formula & symmetry & case & functional & remark & result \\
\hline
hexagonal BeLiAs & P6_3mc & neutral Be_Li center, 72-atom simulation cell & DFT-r2SCAN & - & average outward breathing displacement of the defect's nearest neighbours -0.043 Å; largest displacement magnitude among host-lattice atoms 0.292 Å \\
Pt2Si & P31m & Co substituting for Pt (4-fold site), 1 in 18 & SevenNet-l3i5 (machine-learned potential) & - & ΔE_sub -0.03 eV \\
Fe6IrSn & C2/m & - & DFT-PBEsol & - & volume 12.6 A^3/atom \\
CrMn5Fe2 & I4/mmm & neutral Fe-on-Mn antisite (next to 4 Fe and 8 Mn), 32-atom cell, from the pure elements & DFT-PBEsol & doubtful & energy of formation 0.39 eV \\
trigonal NaCsPH & P3m1 & Mg_Na center, 1/9 substitution & DFT-PBEsol & - & net magnetic moment of the simulation cell (spin only) 0.926 μ_B \\
tetragonal GaCuPd & I4mm & (100)-oriented surface, 7.7 Å thick film & BEEF-vdW & - & calculated band gap 0.00 eV \\
InPd & - & thin film exposing the (001) face, around 10 angstroms thick, outermost indium swapped out for tin & HSE12s & doubtful & density of electronic states g(E) within roughly 0.2 eV on either side of the Fermi level 0.307 states/eV per atom \\
tetragonal AlGa2P3 & I-4m2 & - & DFT-PBEsol & - & mean clamped-ion dielectric constant 9.828; directionally averaged long-wavelength refractive index 3.135 \\